{"formula": "Ca3SO5", "sg": "Imm2", "xc": "DFT (r2SCAN)", "remark": "doubtful: the cell and its end members may not have kept one structure", "enthalpy of mixing ΔH_mix from the Immm end members CaO2 and CaS2 [meV per atom]": -25.11}